When Cr2MoPt8 (C2/m) is calculated with DFT (r2SCAN), the plasma energy ħω_p is 2.43 eV, the RMS Fermi velocity is 2.02 ×10⁵ m/s, the electrical resistivity times electron MFP is 19.0 ×10⁻¹⁶ Ω m², the minimum plasma frequency is 2.06 eV, the largest principal plasma frequency is 2.71 eV and the best-axis ρλ is 15.4 ×10⁻¹⁶ Ω m².

We ran r²SCAN+rVV10 on AuBa6Pd2 (C2/m) and found that its plasma energy ħω_p is 2.36 eV, its RMS Fermi velocity is 3.65 ×10⁵ m/s, its electrical resistivity times electron MFP is 33.9 ×10⁻¹⁶ Ω m², its minimum plasma frequency is 2.30 eV, its largest principal plasma frequency is 2.41 eV and its best-axis ρλ is 33.2 ×10⁻¹⁶ Ω m².

We ran DFT (r2SCAN) on CCo2Nb4 (Fd-3m) and found that its plasma energy ħω_p is 1.85 eV, its RMS Fermi velocity is 1.60 ×10⁵ m/s, its electrical resistivity times electron MFP is 26.6 ×10⁻¹⁶ Ω m² and its current spin polarization is 32 %.

When Ni9PtV2 (P4/mmm) is calculated with DFT (r2SCAN), the plasma energy ħω_p is 3.24 eV, the RMS Fermi velocity is 3.02 ×10⁵ m/s, the electrical resistivity times electron MFP is 15.9 ×10⁻¹⁶ Ω m², the minimum plasma frequency is 1.80 eV, the largest principal plasma frequency is 3.75 eV and the best-axis ρλ is 12.0 ×10⁻¹⁶ Ω m².

When Ta4Ti5W2 (P-1) is calculated with DFT (r2SCAN), the plasma energy ħω_p is 2.93 eV, the RMS Fermi velocity is 2.16 ×10⁵ m/s, the electrical resistivity times electron MFP is 13.7 ×10⁻¹⁶ Ω m², the minimum plasma frequency is 2.62 eV, the largest principal plasma frequency is 3.31 eV and the best-axis ρλ is 11.1 ×10⁻¹⁶ Ω m².

When Pd9Cu2Au (P4/mmm) is calculated with DFT (r2SCAN), the plasma energy ħω_p is 5.82 eV, the RMS Fermi velocity is 4.16 ×10⁵ m/s, the electrical resistivity times electron MFP is 7.74 ×10⁻¹⁶ Ω m², the minimum plasma frequency is 5.59 eV, the largest principal plasma frequency is 5.94 eV and the best-axis ρλ is 7.32 ×10⁻¹⁶ Ω m².

When Fe4Rh (I4/mmm) is calculated with DFT (r2SCAN), the plasma energy ħω_p is 5.65 eV, the RMS Fermi velocity is 6.30 ×10⁵ m/s, the electrical resistivity times electron MFP is 11.8 ×10⁻¹⁶ Ω m², the minimum plasma frequency is 5.57 eV, the largest principal plasma frequency is 5.81 eV and the best-axis ρλ is 10.9 ×10⁻¹⁶ Ω m².

We ran r²SCAN+U on Ag3FeO8Pd3 (C2/m) and found that its plasma energy ħω_p is 0.77 eV, its RMS Fermi velocity is 1.05 ×10⁵ m/s, its electrical resistivity times electron MFP is 96.0 ×10⁻¹⁶ Ω m², its minimum plasma frequency is 0.27 eV, its largest principal plasma frequency is 0.96 eV and its best-axis ρλ is 62.5 ×10⁻¹⁶ Ω m².